Simulation summary

Compound & Case & Theory & Remark & Carbon-13 contact hyperfine coupling [MHz] & Dipolar ¹³C hyperfine coupling constant T (A∥ = a$_{iso}$ + 2T) [MHz] \\
\hline
4H-SiC & substitutional Cu impurity at the Si site (Cu$_{Si}$), 4H polytype, charge +1, spin 1, on the hexagonal site of Si, about C1 symmetry, nucleus: C with 4 Si at 1.88 to 1.89 Å, 2.98 Å from the atom with the most spin & r2SCAN on HSE06 geometries & in a test radical the isotropic part was over 25% off the all-electron value & 6.72 & 2.46 \\